Calculated properties

## bare Co(0001) slab, Co atom (in C10H8Co; bonded to 10 C, and to Co of the surface) of reacted CoCp2 (split into C10H8Co (on Co) and 2 × H (on Co)), surface coverage 1.19 nm⁻²
PBEsol ΔSCF on r²SCAN+rVV10 geometries results
remark: its lab check passed, but had no case like this; its calibration, in a metal, may not carry over; other products may be lower; less sure for a transition metal in a compound
Co 2p3/2 binding energy (referenced to the Fermi level, calibrated to one measured line): 779.49 eV